Crystal & System & Functional & Remark & θ$_{tilt}$ of the chains (vs surface normal) [deg] \\
\hline
bare monoclinic ZrO2(-111) & ordered monolayer of the phosphonic acid C11H23O3P (R-PO(OH)2 → RPO3H* + H*, R = undec-10-enyl, H* on a surface anion), 2.25 molecules per nm², 1 per cell & rev-vdW-DF2 & this kind of calculation missed its lab check; such tilts were far too large; protons moved, so the layer isn't quite the equation's product & 69 \\